DFT results

crystal  symmetry  case  method  remark  directionally averaged hole effective mass (harmonic mean) [mₑ]
ordered Ge₀.₂₅Si₀.₇₅  P3  -  LDA  -  0.202
Zn₃Mg₄O₇  R3m  -  mBJ  -  1.617
ZrAl₂BaO₆  P2₁/m  P = 6 GPa  PBEsol  doubtful  1.328
ordered In₀.₇₅Ga₀.₂₅P  P4̄3m  under biaxial strain of -2% in the (001) plane  PW91  -  0.164